We ran SevenNet-0 (machine-learned potential) on YScIn2Al2N6 in P3m1 (2/2 SL) and found that its cell volume per atom is 11.6 A^3/atom.
When Mg3Zn3S4Se2 in R3 (2/2 SL) is calculated with DFT (PBEsol), the mass per unit volume is 3.505 g/cc, the mean nearest-neighbour (NN) spacing is 2.388 angstrom, the cell length a is 6.841 angstrom, the cell length c is 38.93 angstrom, the average bond length from Zn to its 4 closest atoms is 2.392 angstrom and the average bond length from Mg to its 4 closest atoms is 2.459 angstrom.
We ran MS2 on a free-standing 2D crystal of BiSbSe3 (two monolayers stacked with a 180° twist, selenium above antimony) (remark: doubtful) and found that its ionisation energy is 5.49 eV.
We ran HSE03 on a free-standing 2D crystal of WSeTe (two monolayers stacked with a 180° twist, selenium above tungsten) and found that its calculated E_gap is 1.01 eV.
When Zr2NiPtGe2 in P-4m2 (4/4 SL) is calculated with PET-OMat-S (machine-learned potential), the cell volume per atom is 18.5 A^3/atom.
When Mg2Zn2S3Te in Pmm2 is calculated with DFT (PBE), the conduction-band effective mass is 0.19 m0.
When cubic AlLaO3 in Pm-3m is calculated with r2SCAN meta-GGA, the cell length a is 3.787 angstrom, the mass per unit volume is 6.539 g/cc, the mean nearest-neighbour (NN) spacing is 2.050 angstrom and the average bond length from La to its 12 closest atoms is 2.678 angstrom. Experimentally, AlLaO3 (Pm-3m) has a = 3.79 Å (E2_1 (perovskite type), listed as cubic, diffraction). Experimentally, AlLaO3 (pseudocubic perovskite, R-3c) has a density of 6.51 g/cm³ (single crystal, 298 K).
We ran MACE-MPA-0 (machine-learned potential) on MgFeS2O8 in Amm2 (2 + 2 superlattice) and found that its cell volume per atom is 12.0 A^3/atom.
When a free-standing 2D crystal of BiSbSe2Te is calculated with PBE+D3(BJ), the calculated Eg (direct) is 1.234 eV.
We ran DFT-LDA on a free-standing 2D crystal of GeSb2Se4 (two monolayers in the same orientation, selenium above antimony) and found that its interlayer binding energy of the bilayer is 0.221 J m⁻².
We ran PBE+D3(BJ) on a sheet of InScSTe2 (two layers, parallel, S over Te) (remark: doubtful) and found that its work function φ is 4.60 eV.
When a sheet of MoTe2 (two layers, parallel, Te over a hollow) is calculated with rev-vdW-DF2 (remark: doubtful), the interlayer binding energy of the bilayer is 0.321 J m⁻².
When Ni7Sn2Si2 in P3m1 (2/2 SL) is calculated with optB88-vdW, the density of states N(E) averaged over approximately EF ± 0.4 eV is 0.582 states/eV per atom.
We ran DFT-LDA on CaF2-type NiSi2 and found that its density of states N(E) averaged over approximately EF ± 0.4 eV is 0.290 states/eV per atom.
When a free-standing 2D crystal of LuTlPI (two monolayers stacked with a 180° twist, thallium above iodine) is calculated with HSE06 hybrid DFT (remark: doubtful: the run may have ended in a false, metastable or unconverged electronic or spin state), the calculated Eg (direct) is 2.923 eV.
When In2AlGaN2As2 in Pmm2 (1/1 SL) is calculated with BLYP, the cell volume per atom is 20.5 A^3/atom.
When Ru2Ni2GeSi3 in Pm is calculated with MACE-MPA-0 (machine-learned potential), the bulk modulus is 161 GPa.
We ran DFT (PBE) on AlInGaP2As in Pmm2 (2/2 SL) and found that its cell volume per atom is 23.5 A^3/atom.
When LaSiGe in I-4m2 (1/1 SL) is calculated with PET-MAD-S 1.6 (machine-learned potential), the cell volume per atom is 22.4 A^3/atom.
When Ga3PAsSb in Cm is calculated with DFT (PBEsol), the hole effective mass (harmonic mean over directions) is 0.075 m0.
We ran HSE06 hybrid DFT on Na2Bi2S3Te in Cm and found that its calculated E_gap is 1.72 eV.
When Zn4S2SeTe in Pm is calculated with DFT (PBE), the θD from elastic constants is 278.7 K.
We ran DFT (PBE) on FeCoB2 in Pmn2_1 and found that its density of states N(E) averaged over approximately EF ± 0.4 eV is 0.672 states/eV per atom, its spin polarization near the Fermi level is -48.45 % and its maximum site-projected spin moment is 1.256 μB.
We ran r2SCAN meta-GGA on ordered NiGe0.5Si0.5 in Pmm2 (remark: doubtful: it includes the strain energy of another functional's geometry) and found that its ΔEf is -0.24 eV atom⁻¹.